Computed values

* substitutional Cu on Ni sites at the (011) twin boundary of MnP-type NiSi, X_Ni substitutional at the GB, distance to GB plane 2.7 Å, one X atom per 0.66 nm²: DFT (r2SCAN) (remark: not checked against measurements) solute segregation energy, referenced to a substitutional site in bulk NiSi (negative values favour segregation) -0.03 eV